Calculated properties

Formula	System	Method	Remark	Result
(0001) facet of a graphite crystal	one impact of a neutral 66 eV Ar atom, incident along the normal, on a line that passes 0.70 Å from C at the top and 0.72 Å from C at the top, slab at 0 K	PBEsol molecular dynamics	not checked against measurements; one trajectory, not a mean	greatest depth of the Ar (below the host's highest atom, negative above it) 2.73 Å; greatest recoil energy of any of the slab's atoms 12.11 eV
Cl-modified Si(100) (10.2 Cl nm⁻² added to the bare p(2×2) buckled-dimer reconstruction)	one impact of a neutral 25 eV Ar atom, incident along the normal, on a line that passes 1.55 Å from Cl 0.7 Å below the top and 1.81 Å from Cl 1.9 Å below the top, slab at 0 K	r2SCAN molecular dynamics	one trajectory, not a mean	greatest depth of the Ar (below the host's highest atom, negative above it) 4.12 Å; closest approach of the projectile to any Cl atom 1.92 Å; closest approach of the projectile to any Si atom 2.10 Å; greatest recoil energy of any of the slab's Si atoms 1.62 eV; greatest recoil energy of any of the slab's Cl atoms 5.42 eV
rearranged form of amorphous SiO2 with F	one impact of a neutral 15 eV Ar atom, incident along the normal, on a line that passes 0.56 Å from F 1.4 Å below the top and 0.92 Å from Si 2.3 Å below the top, slab at 0 K	r2SCAN molecular dynamics	one trajectory, not a mean; a learned potential made the glass	greatest depth of the Ar (below the host's highest atom, negative above it) 1.11 Å; closest approach of the projectile to any F atom 1.75 Å; closest approach of the projectile to any O atom 2.33 Å; closest approach of the projectile to any Si atom 2.09 Å